We ran r²SCAN+rVV10 on Fm-3m Al(110) deposited on P-4m2 Ga2AsP(100) [zincblende (110)] and found that its shortest distance across is 2.39 Å and its interface dipole is -0.742 eV. When P3121 GeO2(10-10) deposited on P3121 GaPO4(10-10), lattice match 2 is calculated with r²SCAN+rVV10, the shortest distance across is 1.78 Å. We ran r²SCAN+rVV10 on Pm-3m NbRh3(100) deposited on Fm-3m PbTe(110), lattice match 3 and found that its shortest distance across is 2.57 Å and its interface dipole is 0.456 eV. We ran r²SCAN+rVV10 on P-62m TaN(10-10) on Fd-3m ZnGa2O4(111) and found that its shortest distance across is 2.00 Å and its interface dipole is 1.38 eV. When R-3 CaSnF6(01-12) deposited on Pnna BiTaO4(100), lattice match 2 is calculated with r²SCAN+rVV10, the shortest distance across is 2.19 Å. When Fm-3m LuS(100) on Pnma SrSnO3(101), fit 2 is calculated with r²SCAN+rVV10, the shortest distance across is 2.01 Å and the interface dipole is -0.548 eV. When P4/mmm CoPt(100) deposited on F-43m ZnS(110) is calculated with r²SCAN+rVV10, the shortest distance across is 2.15 Å and the interface dipole is -0.312 eV. We ran r²SCAN+rVV10 on Fm-3m Pt(110) deposited on F-43m CdTe(110) and found that its shortest distance across is 2.59 Å and its interface dipole is 0.941 eV. When Fm-3m NaBr(100) deposited on Fd-3m ZnAl2O4(100) is calculated with r²SCAN+rVV10, the shortest distance across is 2.17 Å and the interface dipole is -1.53 eV. When I4/mmm In(110) deposited on P21/c HfO2(10-1), lattice match 3 is calculated with r²SCAN+rVV10, the shortest distance across is 2.19 Å and the interface dipole is 0.350 eV. We ran r²SCAN+rVV10 on Cmcm ZrSi2(010) deposited on Pnma CaMnO3(010) and found that its shortest distance across is 2.13 Å and its interface dipole is -1.95 eV. When P-3m1 PtSe2(0001) deposited on P-3m1 MgCl2(0001) is calculated with r²SCAN+rVV10, the shortest distance across is 3.77 Å and the interface dipole is 0.115 eV. When P6222 NbSi2(10-10) on Fd-3m Ge(110), fit 2 is calculated with r²SCAN+rVV10, the shortest distance across is 2.49 Å and the interface dipole is -1.06 eV. We ran r²SCAN+rVV10 on Pbcn V2C(111) deposited on Fm-3m MgO(100) and found that its shortest distance across is 1.94 Å and its interface dipole is 1.82 eV. When Pmmn TaNi3(010) deposited on F-43m BAs(110) is calculated with r²SCAN+rVV10, the shortest distance across is 1.91 Å and the interface dipole is -0.372 eV. We ran r²SCAN+rVV10 on P63/mmc Cr2AlC(0001) deposited on Fm-3m CaS(100) and found that its shortest distance across is 2.36 Å and its interface dipole is 2.63 eV.